Simulation summary

Task: estimate the r2SCAN result for Ti2Pd3Au6 [C2/m].
Answer: unscreened plasma energy of free electrons 2.96 eV, least unscreened plasma energy over polarisations 2.59 eV, lowest plasmon 22.12 eV, sunlight absorbed by an opaque piece 42 %, daylight through a 10 nm film 15 % and width of hyperbolic range 0.00 eV

Q: What does r2SCAN give for ScPd2Si [Cmcm]?
A: The unscreened plasma energy of free electrons is 3.86 eV, the least unscreened plasma energy over polarisations is 2.87 eV, the lowest plasmon is 16.91 eV, the sunlight absorbed by an opaque piece is 46 %, the daylight through a 10 nm film is 25 % and the width of hyperbolic range is 0.00 eV.

Task: estimate the r2SCAN result for MgGa2Al3 [C2/m].
Answer: unscreened plasma energy of free electrons 8.52 eV, least unscreened plasma energy over polarisations 8.07 eV, lowest plasmon 14.40 eV, plasmonic quality −ε1/ε2 at 633 nm 1.8, sunlight absorbed by an opaque piece 12 % and daylight through a 10 nm film 9 %

Q: What does r2SCAN give for HfPd5Cu2 [I4/mmm]?
A: The unscreened plasma energy of free electrons is 2.89 eV, the least unscreened plasma energy over polarisations is 2.65 eV, the lowest plasmon is 8.82 eV, the sunlight absorbed by an opaque piece is 38 %, the daylight through a 10 nm film is 14 % and the width of hyperbolic range is 0.00 eV.